DFT results

formula & space group & system & method & remark & e-ph resistivity at 300 K (I ∥ ab) [μΩ cm] & phonon-limited resistivity along the c axis at 300 K [μΩ cm] & total EPC strength λ & electron mean free path at 300 K [nm] \\
\hline
SrAlPd2Ga & I-4m2, no. 119 & with the lattice vectors of SrMgPd2Ga & DFT-PBEsol & - & 9.485 & 29.97 & 0.377 & 9.814 \\
Sc2GeTe & R3m & - & DFT-r2SCAN & doubtful & 43.53 & 38.08 & 0.112 & 18.34 \\